Simulation summary

formula, system, functional, remark, "core-level Mo 3d5/2 binding energy (from the Fermi level, calibrated to one measured line) [eV]", core-level Mo 3d5/2 binding-energy shift (relative to the substrate's own line) [eV], initial-state part of the Mo 3d5/2 shift (relative to the substrate's own line) [eV], final-state (screening) part of the Mo 3d5/2 shift (relative to the substrate's own line) [eV]
clean Mo(110) surface, "surface Mo atom (bonded to 10 Mo, and to O of the adsorbate; 0.1 Å above the adsorbate-free surface's top heavy atom; one of 3 alike) beside intact adsorbed Hf(OiPr)4, adsorbed at an areal density of 0.65/nm²", r²SCAN ΔSCF on r²SCAN+rVV10 geometries, "its lab check passed, but had no case like this", 227.91, 0.01, 0.18, -0.17